Computed values

* trigonal CNbTa in P3m1, SL with (m, n) = (1, 1): PBE mean density of states in a window of roughly ±0.4 eV centred on E_F 0.381 states/eV per atom
* cubic aluminum in Fm-3m: PBEsol mean density of states in a window of roughly ±0.4 eV centred on E_F 0.418 states/eV per atom, ω_max(Γ) of the simulation cell 324.7 cm-1